Computed values

Pt$_{3}$Cu$_{4}$Pb (P$\bar{1}$)
functional: r2SCAN
density of states within about 0.4 eV of the Fermi level: 0.325 states/eV per atom

Nb$_{3}$CrAl$_{2}$C$_{2}$ (P3m1), neutral Al-on-Nb antisite (Al$_{\mathrm{Nb}}$) (site 3 of 3), supercell of 32 atoms
functional: HSE12
density of states within about 0.4 eV of the Fermi level: 0.253 states/eV per atom

Ba$_{2}$PtPd$_{3}$Ga$_{4}$ (C222)
functional: optB88-vdW
density of states within about 0.4 eV of the Fermi level: 0.529 states/eV per atom

V3Al (P4/mmm), Cr substituting for V (9-fold site), 1 in 24
functional: HSE06
density of states within about 0.4 eV of the Fermi level: 0.553 states/eV per atom

PdZn7 (Fm-3m), In substituting for Zn (next to 12 Zn), 1 in 28
functional: BEEF-vdW
density of states within about 0.4 eV of the Fermi level: 0.297 states/eV per atom

TiVNi$_{2}$Si$_{2}$Ge$_{2}$ (Fmmm)
functional: PBEsol
density of states within about 0.4 eV of the Fermi level: 0.629 states/eV per atom

SrAuP (P-6m2)
functional: r2SCAN
density of states within about 0.4 eV of the Fermi level: 0.217 states/eV per atom

MoRu2Ni2 (Fmm2)
functional: r2SCAN
density of states within about 0.4 eV of the Fermi level: 1.191 states/eV per atom
shear modulus (Hill average): 111.3 GPa
Young's modulus (Hill average): 294.1 GPa
Poisson's ratio (Hill average): 0.321
longitudinal speed of sound in a polycrystal: 6.241 km/s
transverse speed of sound in a polycrystal: 3.207 km/s

Ge$_{2}$SiC (Pm), neutral missing Ge atom (v$_{\mathrm{Ge}}$) (site 2 of 6), supercell of 24 atoms
functional: PBEsol
density of states within about 0.4 eV of the Fermi level: 0.169 states/eV per atom

tungsten digermanide (P6$_{2}$22)
functional: PBEsol
density of states within about 0.4 eV of the Fermi level: 0.311 states/eV per atom
shear modulus (Hill average): 107.0 GPa
Young's modulus (Hill average): 270.7 GPa
elastic constant C11: 321.3 GPa
elastic constant C12: 90.04 GPa
elastic constant C13: 136.8 GPa

Pd$_{6}$ZnBi (P4/mmm), neutral missing Zn atom (v$_{\mathrm{Zn}}$), supercell of 32 atoms
functional: r2SCAN+SOC
density of states within about 0.4 eV of the Fermi level: 0.712 states/eV per atom

NiIn$_{3}$ (P4$_{2}$/mnm)
functional: PBEsol
remark: doubtful: the average over energy may be far from the value at the Fermi level itself, and can even change the other way
density of states within about 0.4 eV of the Fermi level: 0.478 states/eV per atom